cubic KYRuH6 in F-43m, no. 216 / r²SCAN / n(H 1s) per atom summed over filled states: 1.2 / occupied H 1s band center relative to the valence band maximum: -2.73 eV
tetragonal EuZn2Ge2 in I4/mmm, no. 139 / r²SCAN / n(Ge 4s) per atom summed over filled states: 1.5 / germanium 4s band centre (filled states only, Fermi level at zero): -9.34 eV / n(Ge 4p) per atom summed over filled states: 3.4 / germanium 4p band centre (filled states only, Fermi level at zero): -3.58 eV
BaGd2Sc2O7 in P42/mnm / r²SCAN / n(Ba 5p) per atom summed over filled states: 5.9 / occupied Ba 5p band center relative to the valence band maximum: -10.68 eV / n(Gd 5d) per atom summed over filled states: 1.2 / occupied Gd 5d band center relative to the valence band maximum: -2.15 eV / n(Gd 4f) per atom summed over filled states: 7.1 / occupied Gd 4f band center relative to the valence band maximum: -2.30 eV
rhombohedral Sr3ZnPdO6 in R-3c, no. 167 / r²SCAN / n(Zn 3d) per atom summed over filled states: 10 / occupied Zn 3d band center relative to the valence band maximum: -4.85 eV / n(Pd 4d) per atom summed over filled states: 7.9 / occupied Pd 4d band center relative to the valence band maximum: -3.74 eV / n(O 2p) per atom summed over filled states: 5.2 / occupied O 2p band center relative to the valence band maximum: -2.11 eV
tetragonal Ba2AgGa4Sn3 in P-4m2, no. 115 / r²SCAN / n(Ba 5p) per atom summed over filled states: 6.0 / barium 5p band centre (filled states only, Fermi level at zero): -14.20 eV / n(Ag 4d) per atom summed over filled states: 9.8 / silver 4d band centre (filled states only, Fermi level at zero): -4.87 eV / n(Ga 4s) per atom summed over filled states: 1.3 / gallium 4s band centre (filled states only, Fermi level at zero): -6.28 eV
tetragonal ordered Hf0.5Ti0.5Ru in P4/mmm, no. 123 / r²SCAN / n(Hf 5d) per atom summed over filled states: 2.9 / hafnium 5d band centre (filled states only, Fermi level at zero): -3.15 eV / n(Ti 3d) per atom summed over filled states: 2.7 / titanium 3d band centre (filled states only, Fermi level at zero): -2.73 eV / n(Ru 4d) per atom summed over filled states: 7.4 / ruthenium 4d band centre (filled states only, Fermi level at zero): -2.98 eV
tetragonal CaSn3Te4 in I4/mmm, no. 139 / r2SCAN+rVV10 / n(Sn 5s) per atom summed over filled states: 1.9 / occupied Sn 5s band center relative to the valence band maximum: -6.59 eV / n(Sn 5p) per atom summed over filled states: 1.9 / n(Te 5s) per atom summed over filled states: 1.8 / occupied Te 5s band center relative to the valence band maximum: -11.70 eV / n(Te 5p) per atom summed over filled states: 4.6
BaAuAl6 in P4/mmm / r²SCAN / n(Ba 5p) per atom summed over filled states: 5.9 / barium 5p band centre (filled states only, Fermi level at zero): -13.49 eV / n(Au 5d) per atom summed over filled states: 9.5 / gold 5d band centre (filled states only, Fermi level at zero): -6.29 eV / n(Al 3p) per atom summed over filled states: 2.3 / aluminum 3p band centre (filled states only, Fermi level at zero): -3.25 eV
triclinic Zn6Ga2Al in P-1, no. 2 / r²SCAN / n(Zn 3d) per atom summed over filled states: 10 / zinc 3d band centre (filled states only, Fermi level at zero): -7.88 eV / n(Ga 4s) per atom summed over filled states: 1.3 / gallium 4s band centre (filled states only, Fermi level at zero): -6.24 eV / n(Ga 4p) per atom summed over filled states: 2.6 / gallium 4p band centre (filled states only, Fermi level at zero): -4.41 eV
hexagonal Y8CoIn3 in P63mc, no. 186 / r²SCAN / n(In 5p) per atom summed over filled states: 2.6 / indium 5p band centre (filled states only, Fermi level at zero): -1.73 eV
Cs4AgAuSb2 in C2/m / r2SCAN+rVV10 / n(Cs 5p) per atom summed over filled states: 6.0 / occupied Cs 5p band center relative to the valence band maximum: -9.73 eV / n(Ag 4d) per atom summed over filled states: 9.9 / occupied Ag 4d band center relative to the valence band maximum: -4.09 eV / n(Au 5d) per atom summed over filled states: 9.8 / occupied Au 5d band center relative to the valence band maximum: -3.58 eV
Mn3GaN in Pm-3m / r²SCAN / n(Mn 3d) per atom summed over filled states: 5.5 / manganese 3d band centre (filled states only, Fermi level at zero): -3.15 eV / n(Ga 4s) per atom summed over filled states: 1.4 / gallium 4s band centre (filled states only, Fermi level at zero): -7.05 eV / n(Ga 4p) per atom summed over filled states: 2.8 / gallium 4p band centre (filled states only, Fermi level at zero): -3.20 eV
tetragonal MoPt12In3 in P4/mmm, no. 123 / r²SCAN / n(Mo 4d) per atom summed over filled states: 5.0 / molybdenum 4d band centre (filled states only, Fermi level at zero): -3.60 eV / n(Pt 5d) per atom summed over filled states: 9.0 / platinum 5d band centre (filled states only, Fermi level at zero): -3.40 eV / n(In 5s) per atom summed over filled states: 1.2 / indium 5s band centre (filled states only, Fermi level at zero): -6.48 eV
trigonal Ba3CdGe2O8 in P-3m1, no. 164 / r²SCAN / n(Ba 5p) per atom summed over filled states: 5.9 / occupied Ba 5p band center relative to the valence band maximum: -10.41 eV / n(Cd 4d) per atom summed over filled states: 10 / occupied Cd 4d band center relative to the valence band maximum: -6.14 eV / n(Ge 4s) per atom summed over filled states: 0.5 / occupied Ge 4s band center relative to the valence band maximum: -6.14 eV
tetragonal Sc2ZrSnN in P4/mmm, no. 123 / r²SCAN / n(Sc 3d) per atom summed over filled states: 1.8 / scandium 3d band centre (filled states only, Fermi level at zero): -2.48 eV / n(Zr 4d) per atom summed over filled states: 3.0 / zirconium 4d band centre (filled states only, Fermi level at zero): -2.50 eV / n(Sn 5s) per atom summed over filled states: 1.3 / tin 5s band centre (filled states only, Fermi level at zero): -8.60 eV
C15H9BrN2O in P-1 / r2SCAN+rVV10 / n(N 2p) per atom summed over filled states: 3.5 / occupied N 2p band center relative to the valence band maximum: -3.45 eV / n(Br 4p) per atom summed over filled states: 5.0 / occupied Br 4p band center relative to the valence band maximum: -2.34 eV
orthorhombic BaAg3Al5 in Cmcm, no. 63 / r²SCAN / n(Ba 5p) per atom summed over filled states: 6.0 / barium 5p band centre (filled states only, Fermi level at zero): -13.72 eV / n(Ag 4d) per atom summed over filled states: 9.7 / silver 4d band centre (filled states only, Fermi level at zero): -5.92 eV / n(Al 3p) per atom summed over filled states: 2.4 / aluminum 3p band centre (filled states only, Fermi level at zero): -3.31 eV
rhombohedral TbZnPO in R-3m, no. 166 / r²SCAN / n(Tb 5d) per atom summed over filled states: 1.5 / occupied Tb 5d band center relative to the valence band maximum: -4.62 eV / n(Zn 3d) per atom summed over filled states: 10 / occupied Zn 3d band center relative to the valence band maximum: -7.46 eV / n(P 3p) per atom summed over filled states: 4.6 / occupied P 3p band center relative to the valence band maximum: -3.01 eV
tetragonal MgFe4Sn6 in I-42m, no. 121 / r²SCAN / n(Fe 3d) per atom summed over filled states: 6.9 / iron 3d band centre (filled states only, Fermi level at zero): -2.60 eV / n(Sn 5s) per atom summed over filled states: 1.6 / tin 5s band centre (filled states only, Fermi level at zero): -7.66 eV / n(Sn 5p) per atom summed over filled states: 2.8 / tin 5p band centre (filled states only, Fermi level at zero): -3.59 eV
NbPd2Al3 in P4/mmm / r²SCAN / n(Nb 4d) per atom summed over filled states: 4.4 / niobium 4d band centre (filled states only, Fermi level at zero): -2.19 eV / n(Pd 4d) per atom summed over filled states: 9.4 / palladium 4d band centre (filled states only, Fermi level at zero): -4.12 eV / n(Al 3p) per atom summed over filled states: 2.2 / aluminum 3p band centre (filled states only, Fermi level at zero): -3.94 eV
orthorhombic La5Co2Al3 in Cmcm, no. 63 / r²SCAN / n(La 5d) per atom summed over filled states: 2.3 / lanthanum 5d band centre (filled states only, Fermi level at zero): -1.66 eV / n(La 4f) per atom summed over filled states: 0.2 / lanthanum 4f band centre (filled states only, Fermi level at zero): -1.13 eV / n(Co 3d) per atom summed over filled states: 8.0 / cobalt 3d band centre (filled states only, Fermi level at zero): -1.53 eV
tetragonal ordered Ba0.0625Sr0.1875Ca0.75 in P4/mmm, no. 123 / r²SCAN / n(Ba 5p) per atom summed over filled states: 6.0 / barium 5p band centre (filled states only, Fermi level at zero): -14.35 eV
Y2FeNiSi4 in Amm2 / r²SCAN / n(Y 4d) per atom summed over filled states: 2.3 / yttrium 4d band centre (filled states only, Fermi level at zero): -2.85 eV / n(Fe 3d) per atom summed over filled states: 7.0 / iron 3d band centre (filled states only, Fermi level at zero): -2.00 eV / n(Ni 3d) per atom summed over filled states: 8.9 / nickel 3d band centre (filled states only, Fermi level at zero): -2.61 eV
cubic ZrRhAs in F-43m, no. 216 / r²SCAN / n(As 4p) per atom summed over filled states: 3.8 / occupied As 4p band center relative to the valence band maximum: -3.47 eV
ZrTaZn6 in P4/mmm / r²SCAN / n(Zr 4d) per atom summed over filled states: 4.0 / zirconium 4d band centre (filled states only, Fermi level at zero): -1.56 eV / n(Ta 5d) per atom summed over filled states: 5.1 / tantalum 5d band centre (filled states only, Fermi level at zero): -1.70 eV / n(Zn 3d) per atom summed over filled states: 9.9 / zinc 3d band centre (filled states only, Fermi level at zero): -7.09 eV
PbLuAuS3 in Cmcm / r²SCAN / n(Au 5d) per atom summed over filled states: 9.5 / occupied Au 5d band center relative to the valence band maximum: -3.74 eV / n(S 3p) per atom summed over filled states: 4.7 / occupied S 3p band center relative to the valence band maximum: -2.59 eV
orthorhombic Sc5Rh6Au in Immm, no. 71 / r²SCAN / n(Sc 3d) per atom summed over filled states: 1.8 / scandium 3d band centre (filled states only, Fermi level at zero): -2.52 eV / n(Rh 4d) per atom summed over filled states: 8.5 / rhodium 4d band centre (filled states only, Fermi level at zero): -2.45 eV / n(Au 5d) per atom summed over filled states: 9.6 / gold 5d band centre (filled states only, Fermi level at zero): -4.66 eV
orthorhombic AcHF4 in Cmcm, no. 63 / r²SCAN / n(Ac 6d) per atom summed over filled states: 0.8 / occupied Ac 6d band center relative to the valence band maximum: -1.68 eV / n(Ac 5f) per atom summed over filled states: 0.4 / occupied Ac 5f band center relative to the valence band maximum: -1.19 eV / n(H 1s) per atom summed over filled states: 0.3 / occupied H 1s band center relative to the valence band maximum: -5.09 eV
tetragonal Ba2Au3Ga4Bi in P-4m2, no. 115 / r²SCAN / n(Ga 4p) per atom summed over filled states: 2.4 / gallium 4p band centre (filled states only, Fermi level at zero): -2.89 eV / n(Bi 6s) per atom summed over filled states: 1.7 / bismuth 6s band centre (filled states only, Fermi level at zero): -11.14 eV / n(Bi 6p) per atom summed over filled states: 3.4 / bismuth 6p band centre (filled states only, Fermi level at zero): -3.56 eV
hemihedrite (Pb10ZnCr6Si2O32F2) / r²SCAN / n(Pb 6s) per atom summed over filled states: 1.8 / occupied Pb 6s band center relative to the valence band maximum: -4.95 eV / n(Pb 6p) per atom summed over filled states: 0.8 / occupied Pb 6p band center relative to the valence band maximum: -3.05 eV / n(Zn 3d) per atom summed over filled states: 9.9 / occupied Zn 3d band center relative to the valence band maximum: -3.86 eV
monoclinic NpSe2Br2 in C2/m, no. 12 / r2SCAN+rVV10 / n(Np 6d) per atom summed over filled states: 2.2 / n(Np 5f) per atom summed over filled states: 4.0 / occupied Np 5f band center relative to the valence band maximum: -0.67 eV / n(Se 4p) per atom summed over filled states: 4.1 / occupied Se 4p band center relative to the valence band maximum: -2.37 eV / n(Br 4p) per atom summed over filled states: 5.2
MnTiO3 in C2/m / r2SCAN+U / n(Mn 3d) per atom summed over filled states: 5.1 / occupied Mn 3d band center relative to the valence band maximum: -2.32 eV / n(Ti 3d) per atom summed over filled states: 2.0 / occupied Ti 3d band center relative to the valence band maximum: -3.90 eV / n(O 2p) per atom summed over filled states: 5.0 / occupied O 2p band center relative to the valence band maximum: -3.35 eV